Calculated properties

cubic Cs2PaI6 [Fm-3m] by r2SCAN+rVV10 shifted to the HSE06 gap -> refractive index at long wavelengths 1.87, electronic permittivity 3.51, refractive index at 589 nm 1.92, Abbe number 28, onset of direct absorption at 1 per μm 4.14 eV, calculated onset above band gap 0.98 eV
orthorhombic Ba(NO3)Cl [Pnma] by r²SCAN -> electron density of states mass 3.0 m_e, effective density of conduction states at 300 K 1.3e+20 per cm³, distance to the next conduction band 0.00 eV, hole mass 5.1 m_e, hole density of states mass 6.8 m_e, effective density of valence states at 300 K 4.4e+20 per cm³